Calculated properties

formula & space group & method & remark & formation enthalpy [eV atom⁻¹] \\
\hline
NiZnTe2 & R3m & DFT (LDA) & - & -0.1 \\
InAlSb2 & P3m1 & DFT-PBEsol & - & -0.1 \\
Bi$_{3}$S$_{2}$Sb$_{3}$Se$_{4}$ & P3m1, trigonal & r²SCAN+D3(BJ) & - & -0.2 \\
CuGe$_{2}$HfO$_{5}$ & P3m1, trigonal & rVV10 & - & -1.7 \\
AlC$_{2}$CdHf$_{4}$ & P$\bar{6}$m2, hexagonal & DFT-PBE & - & -0.7 \\
Ca$_{3}$CrO$_{6}$Y & R$\bar{3}$c, rhombohedral & PBE+U & - & -3.2 \\
Al$_{2}$As$_{2}$GaSb & Imm2, orthorhombic & vdW-DF-cx & doubtful: it includes the strain energy of another functional's geometry & -0.3 \\
Au$_{2}$Ge$_{2}$Te$_{5}$ & P$\bar{3}$m1, trigonal & rVV10 & - & 0.0 \\